First-principles data

The reaction [C4H9O3P]H* + Hf(MeCp)2Me(OMe) → [C4H9O3P]Hf(MeCp)2(OMe)* + CH4 (Hf(MeCp)2Me(OMe) = methoxo(methyl)bis(methylcyclopentadienyl)hafnium) at a full inhibitor layer of butylphosphonic acid (bound by BuPO3H2 + OH* → PC4H10O3* + H2O; 3.3 per nm²), less one molecule per cell, on a-HfO2 with a surface OH coverage of 6.7 per nm² (cell footprint 1.19 nm²) was studied in r2SCAN+rVV10 (remark: not checked against measurements; an unconfirmed saddle; one patch of a glass that a learned potential made), where its transition-state energy (relative to the separated reactants) equals -0.10 eV and its activation barrier (from the adsorbed state) equals 1.05 eV. Within RPBE//rev-vdW-DF2, Mo(CH2CHCH2)Cp(CO) adsorbed on Mo(111) (remark: the same calculation in rev-vdW-DF2 missed its lab check) is found to have a formation energy (against Mo(s), CH4(g), H2O(g) and H2(g)) of 9.99 eV. Within r2SCAN, an O atom (bonded to 3 Ga; 2.24 Å from the defect) at an O vacancy holding two H (charge 0; as two H on metals; the missing O was bonded to 3 Ga; nearest metals Ga at 1.7 Å, Ga at 1.9 Å, Ga at 2.1 Å, Ga at 2.9 Å and Ga at 3.2 Å) in amorphous Ga2O3 (a-Ga2O3) (remark: such values missed their lab check; a learned potential made the glass) is found to have a quadrupole coupling C_Q of ¹⁷O of 6.59 MHz and a field-gradient asymmetry η of 0.32. AlN (wurtzite), Ge content 6.25% of cation sites, compensating cation vacancies 2.08% of cation sites (no applied stress, one SQS realization with cell contents Al44Ge3N48) was studied in HSE06 (remark: the same calculation in r2SCAN+rVV10 missed its lab check), where its electromechanical coupling kt² equals 7.3 %. B2 CuBe was studied in PBEsol, where its lattice constant a equals 2.663 Å. Measurements on CuBe (Pm-3m) find a = 2.7 Å (CsCl type, 298 K). the gas-phase dissociation CH2ClBr → CHClBr + H was studied in ωB97M-V//ωB97X-D3(BJ) (remark: not checked against measurements), where its bond dissociation energy at 0 K equals 4.09 eV. A Si atom (in Cl5Si2; bonded to 3 Cl and Si) of reacted Si2Cl6 (split into Cl5Si2 (on Ni) and Cl (on Al and Ni)) on clean NiAl(110) (coverage = 1.08/nm2) was studied in RPBE ΔSCF on r2SCAN+rVV10 geometries (remark: not checked against measurements; other products may be lower), where its core-level Si 2p3/2 binding-energy shift (relative to Si bonded to 3 Cl and Si in gaseous Si2Cl6, after adding the adsorbate-free surface's work function) equals -2.24 eV. Random vacancies on the Al sublattice of cubic AuAl2 (Fm-3m) (5.8 defects per 100 lattice sites, i.e. 9% of the Al sublattice) was studied in PBEsol, where its root-mean-square displacement of the atoms from their lattice sites equals 0.05 Å and its largest principal strain against the perfect crystal at equal volume (in any cell, uncertain by up to 2 points) equals 0.8 %. a Si dangling bond (backed by three N) near the interface of SiO2 on Si3N4 (model 2) (5.4 Å into the amorphous Si3N4 from interface 1) was studied in r2SCAN (remark: one site in one model; shallow levels aren't counted; the defect moves or rebonds away from this site), where its stable charge with the Fermi level at the VBM of amorphous Si3N4 equals 1 e and its stable charge with the Fermi level at the CBM of amorphous Si3N4 equals -1 e. the reaction Mo(N(CH3)2)(NH)* → Mo(HN(CH3)2)N* on Mo/N-terminated β-Mo2N(001) was studied in r2SCAN+rVV10//rev-vdW-DF2 (remark: this method puts whole depositions too far uphill; the program warned about an electronic state), where its reaction energy (each species adsorbed separately) equals 0.71 eV. An O atom (of a hydroxyl; neighbours In at 2.20 Å (which has 5 O), In at 2.21 Å (6 O), In at 2.38 Å (6 O); H at 1.009 Å; 1.01 Å from the defect) at interstitial H (charge +1; as a hydroxyl; nearest metals In at 2.6 Å, In at 2.6 Å, In at 2.8 Å, In at 2.9 Å and In at 3.1 Å) in amorphous In-Ga-Zn oxide (In:Ga:Zn = 3:1:1) (1 eV broadening, energy scale calibrated to ZnO's measured peak) was studied in LAK with a full core hole on r2SCAN geometries (remark: such values missed their lab check; a learned potential made the glass), where its onset of the O K-edge absorption (where the cross-section reaches 0.25 Mb) equals 533.27 eV, its centroid of the O K-edge absorption (over 528 to 548 eV) equals 539.03 eV, its peak energy of the O K-edge absorption (1st of 2 peaks) equals 534.7 eV and its peak energy of the O K-edge absorption (2nd of 2 peaks) equals 538.9 eV. COH(a) → OH(a) + C(a), Al3Sc(111), Al/Sc termination was studied in RPBE//rev-vdW-DF2 (remark: not checked against measurements; an adsorbed atom has sunk below the surface), where its reaction energy (each species adsorbed separately) equals -1.99 eV. the reaction CH3N(C)CHCH* → CH3N(C)CHC* + H* on Al/Co-terminated CoAl(110) was studied in r2SCAN+rVV10//rev-vdW-DF2 (remark: not checked against measurements; the energy of spin polarization is rev-vdW-DF2's; the program warned about an electronic state; the slab's lower magnetic state isn't used), where its reaction energy (each species adsorbed separately) equals -0.38 eV. Within r2SCAN, an O atom (bonded to 3 In and 1 Ga; 3.43 Å from the defect) at interstitial H (charge -1; as H on metal; nearest metals Ga at 1.7 Å, In at 1.7 Å, Ga at 2.6 Å, In at 2.9 Å and In at 3.4 Å) in amorphous indium-gallium oxide (3:1 In:Ga) (remark: not checked against measurements; a learned potential made the glass; usually not the lowest form at this charge; includes a lasting rearrangement of the glass; without the cell's charged background, about 0.2 eV higher per unit of positive charge; with the core hole its sign may differ) is found to have an initial-state O 1s binding-energy shift (relative to its element's mean in the defect-free film) of 0.26 eV and an initial-state O 1s binding-energy shift (relative to the same atom without the defect) of -0.01 eV. the aqueous cleavage of the Si-C bond of Si(OH)3-CH2NH2 (a cluster model of a low-k film, as made or after a plasma) by F⁻ (3 further explicit waters, etchant at 1 mol/L, associative path) was studied in r2SCAN-D4/SMD//B3LYP-D4 (remark: this method missed its lab check), where its Gibbs energy of the reactant complex relative to the separated reactants (25 °C) equals -2.5 kJ/mol, its Gibbs energy of the first transition state relative to the separated reactants (Si-F forms, 25 °C) equals 55.4 kJ/mol, its Gibbs energy of the intermediate relative to the separated reactants (adduct, 25 °C) equals 38.7 kJ/mol, its Gibbs energy of the second transition state relative to the separated reactants (Si-C breaks and H transfer, 25 °C) equals 100.8 kJ/mol and its Gibbs energy of the product complex relative to the separated reactants (25 °C) equals -97.5 kJ/mol. Ti on Nb's site in Nb (Im-3m) was studied in optB86b-vdW on r2SCAN geometries (remark: not checked against measurements), where its solution energy (against bulk Ti) equals 0.07 eV. The reaction O-H* + HfCp(NMe2)3 → O-Hf(C5H5)(NMe2)2* + HNMe2 (HfCp(NMe2)3 = (cyclopentadienyl)tris(dimethylamido)hafnium) at a full inhibitor layer of 2,2,6,6-tetramethyl-3,5-heptanedione (enol) (bound by Hthd + OH* → C11H19O2* + H2O; 1.4 per nm²), less one molecule per cell, on a-SiO2 with a surface OH coverage of 4.1 per nm² (10 Pa gas pressure, 1.45 nm² cell) was studied in transition-state theory on r2SCAN+rVV10 (remark: not checked against measurements; from a constrained structure, not a true saddle; one patch of a glass that a learned potential made; the slab has a lower form; with estimated vibrations), where its Arrhenius activation energy of the reaction from the adsorbed state (250 °C) equals 0.06 eV, its log10 of the prefactor of the reaction from the adsorbed state in s⁻¹ (250 °C) equals 10.2, its log10 of the rate constant of the reaction from the adsorbed state in s⁻¹ (250 °C) equals 9.7, its log10 of the reverse rate constant in s⁻¹ (250 °C) equals 5.8 and its log10 of the reaction probability per collision (250 °C) equals -0.6. the gas-phase dissociative electron attachment e⁻ + W(NtBu)(NMe2) → W(NtBu) + NMe2⁻ was studied in ωB97M-V//ωB97X-D3(BJ) (remark: not checked against measurements; a ground state's spin is unsure), where its thermochemical threshold energy at 0 K equals 2.88 eV. Cu_Ge in diamond-cubic Ge (Fd-3m) (at the measured lattice, charge -3, atom: Cu with 4 Ge at 2.28 Å, part of the defect) was studied in r2SCAN ΔSCF (remark: such values missed their lab check, which had only other elements; one k-point can split like atoms by about 0.3 eV), where its core-level Cu 2p binding-energy shift (relative to interstitial Cu at charge +1) equals -1.53 eV, its initial-state part of the Cu 2p shift (relative to interstitial Cu at charge +1) equals -0.72 eV and its final-state (screening) part of the Cu 2p shift (relative to interstitial Cu at charge +1) equals -0.81 eV. An In atom (bonded to 6 O; 3.32 Å from the defect) at interstitial H (charge -1; as a hydroxyl; nearest metals Ga at 2.5 Å, In at 2.5 Å, In at 2.6 Å, In at 2.7 Å and Zn at 2.8 Å) in amorphous In-Ga-Zn-O (In:Ga:Zn = 1:1:4) was studied in r2SCAN (remark: such values missed their lab check, which had only other elements; a learned potential made the glass; it may ionize in a larger cell; metals trap two of the electrons, and in HSE06 such forms are almost never as stable as charge +1; includes a lasting rearrangement of the glass), where its quadrupole coupling C_Q of ¹¹⁵In equals 225 MHz and its field-gradient asymmetry η equals 0.52. brookite TiO2(010) (Pbca, free-standing slab, 5 cation layers) (indices in the a, b, c = 9.2, 5.4, 5.1 Å setting, adsorbate-free) was studied in PBEsol on r2SCAN+rVV10 geometries (remark: not checked against measurements; these methods wrongly put other TiO2 phases below rutile), where its energy relative to the bulk rutile (P42/mnm) phase equals 235.7 meV per cation and its energy of the crystal that it was cut from relative to the bulk rutile (P42/mnm) phase equals -41.9 meV per cation. Within rev-vdW-DF2, Br in place of one Si atom 4.4 Å below the Si-terminated tetragonal WSi2(112) surface (remark: this method missed its lab check on pure metals) is found to have a substitution energy (Br taken from gaseous HBr minus ½ H2, Si returned to solid Si) of 3.86 eV. Ru on Cu's site in Cu (Fm-3m) was studied in RPBE on r2SCAN geometries (remark: not checked against measurements), where its solution energy (against bulk Ru) equals 1.02 eV. Within r2SCAN+rVV10, S substituting for Si at the coincidence interface of C54 TiSi2(001) with two sheets of graphene (substituting for Si 1.7 Å from the interface plane, one solute atom per 0.59 nm², matched at 1:4 surface cells, rotated by 0.1°, graphene strained by -2.8% and -3.4%, with a the shortest axis and c the longest) (remark: not checked against measurements; an idealized interface, with no sites tried inside the graphene) is found to have a segregation energy from a substitutional site in bulk TiSi2 (negative if bound) of -1.01 eV.